We ran r2SCAN ΔSCF on r2SCAN+rVV10 geometries on a surface Hf atom (bonded to 6 O, and to P of the adsorbate; 1.1 Å below the adsorbate-free surface's top heavy atom) beside intact adsorbed PH3 on hydroxylated (001) face of monoclinic-phase HfO2 bearing 7.6 bridging OH groups per square nanometer (surface coverage 0.95 nm⁻²) (remark: its lab check passed, but had no case like this; less sure for a transition metal in a compound) and found that its Hf 4f7/2 binding energy shift relative to the substrate peak is -0.03 eV, its ΔBE_initial(Hf 4f7/2) vs. substrate peak is -0.18 eV and its final-state component of the Hf 4f7/2 CLS (referenced to the substrate line) is 0.15 eV.